Calculated properties

The (001) surface of rutile VO2 (space group P42/mnm) (5.7 Å film) was studied in PBEsol (remark: doubtful: it includes the strain energy of another functional's geometry), where its E$_{surf}$ equals 1.25 J/m^2. the bcc Mo(110) surface (film 17.9 angstroms in thickness) was studied in r2SCAN+rVV10 (remark: doubtful: it includes the strain energy of another functional's geometry), where its E$_{surf}$ equals 3.42 J/m^2. Measurements on Mo (Im-3m) find a mean surface energy of 1.96 J/m² (solid-vapor, at the melting point). Within PW91, the (110) surface of BN (space group F-43m) (7.7 Å film) (remark: doubtful: it includes the strain energy of another functional's geometry) is found to have an E$_{surf}$ of 2.80 J/m^2. the ordered Ga$_{0.2}$Al$_{0.8}$As(010) surface (space group #8) (film 8.0 angstroms in thickness) was studied in PBEsol, where its E$_{surf}$ equals 0.77 J/m^2. Within PBE, the Al$_2$Cu$_3$(100) surface (space group #12) (film 10.6 angstroms in thickness) (remark: doubtful: it includes the strain energy of another functional's geometry) is found to have an E$_{surf}$ of 1.43 J/m^2. Within LDA, the (010) surface of SnGe2Te3 (space group Cm) (4.3 Å film) (remark: doubtful: it includes the strain energy of another functional's geometry) is found to have an E$_{surf}$ of 0.35 J/m^2. Within MACE-MPA-0 (machine-learned potential), the (101) surface of Ni3Zn2Al (space group P4/mmm) (5.3 Å film) is found to have an E$_{surf}$ of 1.84 J/m^2. Within PBEsol, the PbMg$_2$(10-10) surface (space group #164) (film 8.8 angstroms in thickness) is found to have an E$_{surf}$ of 0.64 J/m^2. the AuCu3-type In$_3$Sc(111) surface (space group #221) (film 12.9 angstroms in thickness) was studied in PBE (remark: doubtful: it includes the strain energy of another functional's geometry), where its E$_{surf}$ equals 0.48 J/m^2. Within PBE, the (110) surface of Nb2SiC (space group P4/mmm) (7.3 Å film) is found to have an E$_{surf}$ of 0.45 J/m^2. the NiSi(010) surface (space group #59) (film 9.8 angstroms in thickness) was studied in vdW-DF2, where its E$_{surf}$ equals 1.09 J/m^2. Within r2SCAN+D3(BJ), the (11-20) surface of KYS2 (space group R-3m) (4.1 Å film) is found to have an E$_{surf}$ of 0.71 J/m^2.